Calculated properties

LDA predicts that a neutral N vacancy (site 1 of 3) in In5N3P2 (R3m) (30-atom cell, from the pure elements) (remark: doubtful: it includes the strain energy of another functional's geometry) has an E_form of 1.97 eV.

r²SCAN predicts that a neutral Cd interstitial in Cd5ZnS3Se3 (Pm) (24-atom cell, from the pure elements) has an E_form of 2.72 eV.

r²SCAN+SOC gives a neutral missing Nb atom (v_Nb) (site 2 of 2) in NbTaP₂ (Pc) (32-atom supercell, referenced to the pure elements) (remark: doubtful: it includes the strain energy of another functional's geometry) an E_form of 4.75 eV.

HSE06 gives a neutral missing Ga atom (v_Ga) (site 2 of 3) in Ga₇P₆As (R3) (28-atom supercell, referenced to the pure elements) (remark: doubtful: it includes the strain energy of another functional's geometry) an E_form of 5.26 eV.

r²SCAN gives a neutral missing Rh atom (v_Rh) in InAuRh₂ (P4/mmm) (32-atom supercell, referenced to the pure elements) an E_form of 0.10 eV.

PBEsol gives neutral As on the In site (As_In) (next to 4 P) in GaIn₄P₄As (I4̄m2) (30-atom supercell, referenced to the pure elements) an E_form of 1.89 eV.

MACE-MPA-0 (machine-learned potential) gives a neutral missing Te atom (v_Te) in ZnCd₃Se₃Te (R3m) (32-atom supercell, referenced to the pure elements) an E_form of 2.26 eV.

PBEsol predicts that a neutral P vacancy (4-fold site) in SrP4 (P21/c) (30-atom cell, P-rich) has an E_form of 1.22 eV.

r²SCAN+D4 gives a neutral missing In atom (v_In) (site 6 of 6) in In₃N₂As (Cm) (36-atom supercell, referenced to the pure elements) (remark: doubtful: it includes the strain energy of another functional's geometry) an E_form of 2.29 eV.

r²SCAN+SOC predicts that neutral Lu on the Sr site (Lu_Sr) in Lu₂SrO₄ (Cmcm) (28-atom supercell, referenced to the pure elements) has an E_form of 0.82 eV.

r²SCAN predicts that a neutral Li interstitial defect (Liᵢ) in Pb₆MgS₇ (P1̄) (28-atom supercell, referenced to the pure elements) has an E_form of -0.07 eV.

r²SCAN gives a neutral missing Mg atom (v_Mg) (site 2 of 4) in SnIn₂Mg₉ (P4/mmm) (24-atom supercell, referenced to the pure elements) an E_form of 0.85 eV.

LDA gives a neutral Si-on-Sn antisite (4-fold site) in Sn3Ge2SiN8 (Cm) (28-atom cell, from the pure elements) (remark: doubtful: it includes the strain energy of another functional's geometry) an E_form of -1.68 eV.

r²SCAN+rVV10 gives neutral Ag on the Sb site (Ag_Sb) in BiAg₄Sb (F4̄3m) (48-atom supercell, referenced to the pure elements) (remark: doubtful) an E_form of -0.47 eV.

BEEF-vdW gives a neutral Ta interstitial in TaW3S3Se5 (Cm) (24-atom cell, from the pure elements) (remark: doubtful: it includes the strain energy of another functional's geometry) an E_form of 2.13 eV.

PET-OMat-S (machine-learned potential) gives a neutral In-on-Te antisite (site 1 of 3) in In8Te3Se2S3 (Cm) (48-atom cell, from the pure elements) an E_form of 0.53 eV.

r²SCAN-L gives neutral Zn on the Mg site (Zn_Mg) in AlZnAu₂Mg (P3m1) (30-atom supercell, referenced to the pure elements) (remark: doubtful: it includes the strain energy of another functional's geometry) an E_form of 0.62 eV.

PBEsol gives neutral Al on the W site (Al_W) (next to 12 Al) in Al₅W₂Ti (P4/mmm) (32-atom supercell, referenced to the pure elements) an E_form of 0.28 eV.

HSE06+D3(BJ) predicts that neutral Zr on the At site (Zr_At) in VZrAt₆ (P3̄1m) (24-atom supercell, referenced to the pure elements) (remark: doubtful: it includes the strain energy of another functional's geometry) has an E_form of 4.45 eV.

HSE06 predicts that a neutral Ir vacancy in IrPd7 (Fm-3m) (32-atom cell, Ir-rich) (remark: doubtful: it includes the strain energy of another functional's geometry) has an E_form of 1.10 eV.

LDA gives a neutral missing Ag atom (v_Ag) (next to 6 Ag and 6 In) in In₄Ag₅ (P1̄) (36-atom supercell, In-rich conditions) (remark: doubtful: it includes the strain energy of another functional's geometry) an E_form of 0.56 eV.

OFR2 predicts that a neutral Ti vacancy (6-fold site) in Ti3InN2 (P63/mmc) (48-atom cell, from the pure elements) (remark: doubtful: it includes the strain energy of another functional's geometry) has an E_form of 3.22 eV.

PBEsol predicts that a neutral native Cr interstitial (Crᵢ) in CrMoC (P3m1) (27-atom supercell, referenced to the pure elements) has an E_form of 4.75 eV.

OFR2 predicts that a neutral Ni interstitial in Y3PdNiCuAl3 (P3) (27-atom cell, from the pure elements) (remark: doubtful: it includes the strain energy of another functional's geometry) has an E_form of 0.95 eV.

r²SCAN+SOC predicts that a neutral missing Cu atom (v_Cu) in Al₂CuNb (P4/mmm) (32-atom supercell, referenced to the pure elements) (remark: doubtful: it includes the strain energy of another functional's geometry) has an E_form of 1.75 eV.

HSE06 predicts that a neutral Ru vacancy in Cs2RuCl2Br4 (I4/mmm) (36-atom cell, from the pure elements) (remark: doubtful: it includes the strain energy of another functional's geometry) has an E_form of 5.06 eV.

rVV10 predicts that neutral Te on the Mo site (Te_Mo) (next to 2 S, 3 Se and 1 Te) in Mo₄S₂Se₅Te (Pm) (24-atom supercell, referenced to the pure elements) has an E_form of 4.98 eV.

SevenNet-0 (machine-learned potential) gives a neutral I vacancy (site 1 of 2) in NaIn2BiI6 (R3) (30-atom cell, from the pure elements) an E_form of 1.38 eV.

SevenNet-0 (machine-learned potential) gives neutral Mo on the Ta site (Mo_Ta) (site 1 of 3) in MoTa₃C₂ (P3m1) (24-atom supercell, referenced to the pure elements) an E_form of 0.60 eV.

r²SCAN+SOC gives a neutral missing Si atom (v_Si) (site 5 of 7) in Si₇C₄Ge₃ (P1) (28-atom supercell, referenced to the pure elements) an E_form of 1.37 eV.

r²SCAN gives a neutral H interstitial in NbRhPtZn (I-4m2) (32-atom cell, from the pure elements) an E_form of 0.63 eV.

PBEsol predicts that a neutral missing F atom (v_F) (2-fold site) in CdNaK₂F₆ (I4/m) (30-atom supercell, referenced to the pure elements) has an E_form of 0.79 eV.